We ran GGA-PBEsol on ScPt2In (space group Fm-3m) and found that its density of states N(E) averaged over approximately EF ± 0.2 eV is 0.451 states/eV per atom and its ⟨vF⟩ is 7.488 10⁵ m/s.
When Nb2ZrC3 (space group P-3m1) (at the lattice parameters of Hf2ZrC3) is calculated with GGA-PBEsol, the density of states N(E) averaged over approximately EF ± 0.2 eV is 0.325 states/eV per atom, the isotropically averaged Drude plasma energy is 5.168 eV, the in-plane Drude plasma frequency is 5.258 eV, the Drude plasma energy ħω_p along the c axis is 4.985 eV, the ρ0λ averaged over transport directions is 11.88 10⁻¹⁶ Ω m² and the (ρλ)_ab is 11.54 10⁻¹⁶ Ω m².
When rhombohedral Sb (space group R-3m) (-1% biaxial strain parallel to (10-10)) is calculated with r²SCAN (remark: doubtful), the density of states N(E) averaged over approximately EF ± 0.2 eV is 0.060 states/eV per atom, the isotropically averaged Drude plasma energy is 2.079 eV and the ρ0λ averaged over transport directions is 101.8 10⁻¹⁶ Ω m².
When Ca3NTl (space group Pm-3m) is calculated with MS2, the density of states N(E) averaged over approximately EF ± 0.2 eV is 0.613 states/eV per atom.